When AlN(0001)A (P6₃mc) deposited on CaSc₂O₄(100) (Pnma), fit 2 is calculated with r2SCAN+rVV10, the work of separation is 1.95 J/m², the minimum distance across the interface d_min is 1.80 Å and the interface dipole is 1.06 eV.
We ran r2SCAN on C₂TaW in P-6m2, #187 (remark: the magnetic order is undecided) and found that its largest atomic magnetic moment is 0.12 μ_B, its magnetization is 0.11 T and its unsigned degree of spin polarisation at EF is 12 %.
When Hf₂Si(001) (I4/mcm) deposited on Ca₂Si(100) (Pnma) is calculated with r2SCAN+rVV10, the minimum distance across the interface d_min is 2.79 Å and the interface dipole is 2.59 eV.
We ran r2SCAN with HSE06 band edges on BeTe(110) covered by Gd₃Si₅ (remark: this method failed a lab check: a barrier's change between two contacts on one III–V crystal; this method failed a lab check: a barrier's change between two nitrides or other such compounds on Si or Ge; 4f levels left out) and found that its ΦBn is 1.53 eV and its ΦBp is 0.883 eV.
When the (201) face of BeO₇Si₂Sr₂ in P-42₁m, #113 (against: Si) is calculated with r2SCAN (remark: about 1.1 eV less on a face of like energy), the depth of the valence band maximum below the vacuum level in semilocal DFT is 7.11 eV and the depth of the conduction band minimum below the vacuum level in semilocal DFT is 1.40 eV.
We ran r2SCAN on Co₃Ni in Pmma, #51 (partner: MgO(001)) and found that its Wad on MgO(001) (r2SCAN) is 1.67 J/m² and its r2SCAN adhesion-to-cohesion ratio on the (001) surface of MgO is 0.31.
When Fm-3m Ni(100) on Pnma MoO3(100) is calculated with r2SCAN+rVV10, the minimum distance across the interface d_min is 1.89 Å and the interface dipole is -1.45 eV.
When Cr₃C(010) (Pnma) deposited on V₃S(101) (I-42m) is calculated with r2SCAN+rVV10, the work of separation is 5.26 J/m², the minimum distance across the interface d_min is 2.26 Å and the contact potential difference Φ(Cr₃C) − Φ(V₃S) is 0.187 eV.
When LaO₆ScSiSr in F-43m, #216 is calculated with r2SCAN, the formation energy per atom is -3.5 eV atom⁻¹.
When O₈PtSn₃ in P2/m, #10 (partner: Au(111), face: (1 0 0)) is calculated with r2SCAN, the work of adhesion Wad on Au(111) (r2SCAN) is 0.37 J/m² and the r2SCAN wetting ratio with Au(111) is 0.21.
We ran r2SCAN on MgMoN2 in P63/mmc and found that its exothermicity of the reaction with Mg(s) is 0.19 eV per Mg atom and its first-step magnesium uptake by weight of starting material is 32.8 %.
We ran r2SCAN+rVV10 on Ga₂O₃(0001) (R-3c) deposited on Mg₄Ta₂O₉(0001) (P-3c1) and found that its work of separation is 2.49 J/m², its minimum distance across the interface d_min is 2.10 Å and its interface dipole is 2.31 eV.
We ran r2SCAN+rVV10 with HSE06 band edges on a Si₃N₄(11-20) (P6₃/m)/AlN(10-10) (P6₃mc) junction and found that its valence band lineup (Si₃N₄ measured from AlN) is -0.426 eV and its conduction band lineup (Si₃N₄ measured from AlN) is -0.280 eV.
We ran r2SCAN on O₆PbTaY in P2/c, #13 and found that its magnetization M is 0.0 μB/atom.
When Ru(0001) (P6₃/mmc) deposited on SnO₂(100) (P4₂/mnm), fit 2 is calculated with r2SCAN+rVV10, the minimum distance across the interface d_min is 1.96 Å and the interface dipole is -0.931 eV.
When the TiAl(110) (P4/mmm)/SnF₄(001) (I4/mmm) contact is calculated with r2SCAN+rVV10 with HSE06 band edges (remark: this method failed a lab check: a barrier's change between two metals on one substrate), the ΦBn is -0.106 eV and the ΦBp is 5.65 eV.
When C₃Y₂ in I-43d, #220 is calculated with r2SCAN, the density is 5.07 g/cm^3, the signed distance to the hull of all other phases (positive above) is 70 meV per atom, the cohesive energy of the solid is 6.61 eV atom⁻¹ and the electronic density of states at the Fermi level N(EF) is 0.24 per eV per atom. Measurements on it find a density of 5.09 g/cm³ (Pu2C3 type, X-ray density; prepared at 70 kbar, 1300 C, X-ray diffraction).
When the SrZr₀.₅Hf₀.₅O₃–PbSnO₃ heterointerface grown on Sr₀.₅Pb₀.₅SnO₃(001) is calculated with a dielectric-dependent hybrid + spin-orbit coupling, the valence band lineup (SrZr₀.₅Hf₀.₅O₃ measured from PbSnO₃) is -1.06 eV, the calculated band gap Eg of SrZr₀.₅Hf₀.₅O₃ is 6.15 eV and the calculated band gap Eg of PbSnO₃ is 3.00 eV.
When SrTiO₃(100) (Pm-3m) deposited on RbLaO₂(10-14) (R-3m) is calculated with r2SCAN+rVV10, the work of separation is 2.55 J/m², the minimum distance across the interface d_min is 1.90 Å and the interface dipole is 3.08 eV.
We ran r2SCAN+rVV10 on monolayer MoSTe stacked on monolayer MoTeS (remark: unreliable, as it has next to no gap) and found that its binding energy per unit area is 18.6 meV Å⁻², its separation between the two sheets is 3.60 Å and its interface dipole is -0.432 eV.
When Mo₃N₂ in R-3c, #167 is calculated with rev-vdW-DF2, the formation energy per atom is -0.4 eV atom⁻¹.
When BeTiN2 in Pna21 is calculated with HSE06, the calculated electronic band gap is 3.5 eV.
We ran r2SCAN on NaCuTa2O6 in P42/nmc and found that its compression modulus is 187 GPa.
When PbSe(100) (Fm-3m) deposited on SiO₂(001) (I-42d) is calculated with r2SCAN+rVV10, the minimum distance across the interface d_min is 2.25 Å.
We ran r2SCAN+rVV10 with HSE06 band edges on the NiAl(110) (Pm-3m)/SrTiO₃(110) (Pm-3m) contact (remark: this method failed a lab check: a barrier's change between two metals on one substrate) and found that its ΦBn is 0.141 eV and its ΦBp is 3.19 eV.
When a GdTaO₄(001) (P2/c)/CaMoO₄(001) (I4₁/a) junction is calculated with r2SCAN+rVV10 with HSE06 band edges (remark: 4f levels left out), the valence band lineup (GdTaO₄ measured from CaMoO₄) is 0.0959 eV and the conduction band lineup (GdTaO₄ measured from CaMoO₄) is 0.879 eV.
We ran r2SCAN+rVV10 on Pm-3m ScF3(100) on Fm-3m PbS(100) and found that its work of separation is 0.347 J/m², its minimum distance across the interface d_min is 2.52 Å and its interface dipole is 1.93 eV.
We ran r2SCAN+rVV10 with HSE06 band edges on a KI(100) (Fm-3m)/SrGd₂O₄(001) (Pnma) junction (remark: 4f levels left out) and found that its valence band lineup (KI measured from SrGd₂O₄) is 0.277 eV and its conduction band lineup (KI measured from SrGd₂O₄) is -0.0999 eV.
We ran r2SCAN+rVV10 on P63mc BeO(10-10) on Pnma BaCO3(100), fit 2 and found that its work of separation is 1.21 J/m², its minimum distance across the interface d_min is 1.68 Å and its interface dipole is 0.677 eV.
We ran r2SCAN+rVV10 with HSE06 band edges on a CuI(11-20) (P6₃mc)/LuNbO₄(010) (C2/c) junction and found that its valence band lineup (CuI measured from LuNbO₄) is 3.41 eV and its conduction band lineup (CuI measured from LuNbO₄) is 0.799 eV.
When Ru₅Si₃(110) (Pbam) deposited on SrTiO₃(110) (Pm-3m) is calculated with r2SCAN+rVV10 (remark: this method failed a lab check: work of separation), the work of separation is 1.91 J/m².
When a NaI(100) (Fm-3m)/MgSe₂(100) (Pa-3) junction is calculated with r2SCAN+rVV10 with HSE06 band edges, the valence band lineup (NaI measured from MgSe₂) is -0.972 eV and the conduction band lineup (NaI measured from MgSe₂) is 0.831 eV.